Calculated properties

We ran SevenNet-0 (machine-learned potential) on In4 P1 Sb3 in P3m1 and found that its ΔHf is -0.1 eV per atom.
We ran DFT (LDA) on Cu2 Ru1 W1 in Amm2 and found that its density of states N(E) averaged over approximately EF ± 0.2 eV is 0.666 states/eV per atom.
When As1 P1 Sn2 in R3m is calculated with DFT-PBEsol (remark: without LO-TO splitting), the top zone-centre optical mode is 364 cm-1.
When Sc3Pd2Mg3Si in P-62m is calculated with DFT (LDA) (remark: doubtful), the density of states N(E) averaged over approximately EF ± 0.2 eV is 0.654 states/eV per atom.
We ran rVV10 on Pt1 S1 Se1 in C2/m (-1.2% (100) biaxial strain) (remark: without LO-TO splitting) and found that its top zone-centre optical mode is 313 cm-1.
We ran DFT-HSE06 on Ba5 Se4 Sr1 Te2 in C2/m and found that its V/N is 38 Å^3/atom.
We ran LDA+SOC on Ta5Si in R-3m and found that its theoretical energy gap is 0.0 eV.
We ran DFT-HSE06 on Ga1 In3 S3 Se3 in R3 (-1% (0001) biaxial strain) and found that its theoretical smallest valence-to-conduction band gap at the same k-point is 0.425 eV, its strain energy per atom is 2.257 meV per atom and its average in-plane stress (tensile positive) is -1.597 GPa.